DFT results

r2SCAN+rVV10 gives Cs9Fe2Se7 [P213] a ΔHf of -1.21 eV/atom.

r2SCAN+rVV10 gives CdH₂SeBr₂ [Cmc2₁, orthorhombic] a ΔHf of -0.49 eV/atom.

r2SCAN+rVV10 gives CeEuO₂Br₂ [P4mm, tetragonal] a ΔHf of -3.09 eV/atom.

r²SCAN predicts that MgPd₅Ag₄ [P4/mmm, tetragonal] has a ΔHf of -0.20 eV/atom.

r²SCAN gives NbMnB₄ [P6/mmm, hexagonal] a ΔHf of -0.54 eV/atom.

r²SCAN gives Y₄Mg₇Si₆ [C2/m, monoclinic] a ΔHf of -0.48 eV/atom.

r²SCAN gives CaPt5Sb [R-3] a ΔHf of -0.59 eV/atom.

r²SCAN gives ScMnGa [P6₃/mmc, hexagonal] a ΔHf of -0.46 eV/atom.

r²SCAN predicts that La12ScAl3 [P4/mmm] has a ΔHf of -0.14 eV/atom.

r²SCAN gives VFeRh₁₄ [P4/mmm, tetragonal] a ΔHf of -0.12 eV/atom.

r2SCAN+rVV10 predicts that CsRb₂Cl₃ [P3̄m1, trigonal] has a ΔHf of -2.28 eV/atom.

r²SCAN predicts that Sc₃ZrRh [C2/m, monoclinic] has a ΔHf of -0.39 eV/atom.

r²SCAN gives Y2Ir3AuSi4 [P-4m2] a ΔHf of -0.96 eV/atom.

r²SCAN predicts that LaCo2Ge [P63/mmc] has a ΔHf of -0.28 eV/atom.

r2SCAN+U+rVV10 gives CdNi₂Cl₆ [P3̄1m, trigonal] a ΔHf of -1.13 eV/atom.

r²SCAN gives Ca4InSb [P4/mmm] a ΔHf of -0.74 eV/atom.